## ScFeAl₂ in P4/mmm
rMS-RPBEl results
density of states N(E) averaged over approximately E_F ± 0.2 eV: 0.487 states/eV per atom
⟨v_F⟩: 3.839 10⁵ m/s
spin polarisation of the electronic states near the Fermi level: 2.00 %
maximum local spin moment: 2.111 μ_B

## Ni₆Zn₂N in Fm-3m, (1 1 1) surface, 8.3 Å film
GGA-PBEsol results
density of states N(E) averaged over approximately E_F ± 0.2 eV: 0.569 states/eV per atom

## Ta₈Pd in I4/mmm, (1 0 0) surface, 4.8 Å film
HSE results
remark: doubtful
density of states N(E) averaged over approximately E_F ± 0.2 eV: 0.520 states/eV per atom

## NbMo2 in P-3m1, (10-10) surface, 7.8 Å film
DFT-LDA results
density of states N(E) averaged over approximately E_F ± 0.2 eV: 0.922 states/eV per atom

## SrLaTeSe in R3m, (11-20) surface, 4.4 Å film
r²SCAN results
density of states N(E) averaged over approximately E_F ± 0.2 eV: 0.912 states/eV per atom

## Ba3Ag4Sn2 in C2/m, (001) surface, 9.3 Å film
GGA-PBEsol results
density of states N(E) averaged over approximately E_F ± 0.2 eV: 0.713 states/eV per atom

## ZrTa₂Nb₃ in P4/mmm, (1 1 0) surface, 7.0 Å film
AM05 results
density of states N(E) averaged over approximately E_F ± 0.2 eV: 1.452 states/eV per atom

## Nb₅Se₄ in I4/m, (1 1 0) surface, 7.0 Å film
BLYP results
remark: doubtful: the average over energy may be far from the value at the Fermi level itself, and can even change the other way
density of states N(E) averaged over approximately E_F ± 0.2 eV: 0.772 states/eV per atom

## TaWGe₂Si₂ in P4/mmm, (1 1 0) surface, 9.3 Å film
r²SCAN results
density of states N(E) averaged over approximately E_F ± 0.2 eV: 0.606 states/eV per atom

## Rh2Pt in Pnma, (100) surface, 8.1 Å film
HSE12s results
density of states N(E) averaged over approximately E_F ± 0.2 eV: 0.912 states/eV per atom

## BaRuP in P4/nmm, (1 0 1) surface, 14.9 Å film
GGA-PBEsol results
density of states N(E) averaged over approximately E_F ± 0.2 eV: 0.685 states/eV per atom

## Ag₅In₂Sn₂ in P-1, (0 1 0) surface, 10.2 Å film
r²SCAN results
remark: doubtful
density of states N(E) averaged over approximately E_F ± 0.2 eV: 0.266 states/eV per atom

## Ta₅Pd in Cmmm, (0 1 0) surface, 13.5 Å film
GGA-PBEsol results
density of states N(E) averaged over approximately E_F ± 0.2 eV: 1.086 states/eV per atom

## L12-ordered AgCu₃, (1 1 1) surface, 4.3 Å film
r2SCAN+rVV10 results
density of states N(E) averaged over approximately E_F ± 0.2 eV: 0.281 states/eV per atom

## TaRh in Pmma, (1 0 0) surface, 13.6 Å film
PBEsol+SOC results
density of states N(E) averaged over approximately E_F ± 0.2 eV: 0.657 states/eV per atom

## ordered HfTa₀.₅Nb₀.₅Ge in Immm, (0 0 1) surface, 22.0 Å film
vdW-DF-cx results
density of states N(E) averaged over approximately E_F ± 0.2 eV: 0.610 states/eV per atom